{"formula": "polar Pca2_1 Hf0.5Zr0.5O2(001) slab between the (110) faces of two tungsten electrodes shorted together", "case": "8 cation planes thick, ordered alloy, bcc W strained to fit the film, abrupt single-domain model, polarization counted from cubic fluorite, polarized from bottom to top, with one O moved from the film's outermost layer into the electrode at the bottom interface, one per 79 Å², neutral cell, planes counted from the interface that the polarization points away from", "xc": "r2SCAN+rVV10", "remark": "not checked against measurements", "PDOS of cation plane 2 at the Fermi level [per eV per cation]": 0.0076, "PDOS of cation plane 3 at the Fermi level [per eV per cation]": 0.00040, "PDOS of cation plane 5 at the Fermi level [per eV per cation]": 5.1e-05}